Task: estimate the HSE result for a sheet of PdF4.
Answer: E_vac − E_CBM 9.90 eV

Task: estimate the r²SCAN+D3(BJ)-ATM result for the point defect I_{S} (next to 1 Mo and 2 Nb) in NbMo2ReS8 [Pmm2] (1 in 16).
Answer: density of electronic states g(E) within roughly 0.4 eV on either side of the Fermi level 0.302 states/eV per atom

Task: estimate the GGA-PBEsol result for PuTa2Rh9 [P-3m1] (remark: doubtful: the cells may be in different spin or electronic states, so their differences needn't come from the stated change).
Answer: ΔE_mix vs. Pm-3m PuRh3 and Pm-3m TaRh3 -57.43 meV per atom

Task: estimate the HSE result for the AuTe2Cl(010) surface [Cm] (8.0 Å film) (remark: doubtful: it includes the strain energy of another functional's geometry).
Answer: γ_surf 0.18 J/m²